Calculated properties

HfO2(-111) in its monoclinic phase, terminated by 2.3 terminal and 2.3 bridging OH per square nanometre, with OH then replaced by F at a density of 3.1 per square nanometre, recoil ejection of HfF from the surface, Hf at z_top − 2.01 Å (z_top = highest atom), HfF kicked as one unit along the outward normal with its shared ligands, bonded to the surface via 6 Hf-O and 1 F-Hf, A = 1.31 nm², T = 0 K, 20.18 eV recoil, single trajectory, fragment = kicked atoms + ligands that went with them − any that came off by r2SCAN molecular dynamics (remark: may be off, as the trajectory didn't conserve energy well) -> kinetic energy of the departing fragment along the normal (at 11.8 fs) 17.83 eV, kinetic energy of the departing fragment along the normal (at 25.3 fs) 13.66 eV, kinetic energy of the departing fragment along the normal (at 38.8 fs) 10.49 eV, kinetic energy of the departing fragment along the normal (at 56.8 fs) 7.71 eV, kinetic energy of the departing fragment along the normal (at 75.95 fs) 5.14 eV, kinetic energy of the departing fragment along the normal (at 101.45 fs) 3.01 eV